First-principles data

In the lab, undoped Al2SiO5 (andalusite, Pnnm) shows a band gap of 9.2 eV (300 K, normal-incidence specular reflectance). Calculations on a C substitutional on O (site 4 of 4) in andalusite (Al2SiO5) (1 in 20) with HSE06 hybrid DFT yield a calculated widest gap near the Fermi level of 3.107 eV and a calculated gap between filled and empty levels of 2.444 eV. Calculations on a Te substitutional on Se in ordered ZnS0.75Se0.25 (P6_3mc) (1 in 6) with r2SCAN meta-GGA yield a calculated widest gap near the Fermi level of 1.697 eV and a calculated gap between filled and empty levels of 1.697 eV.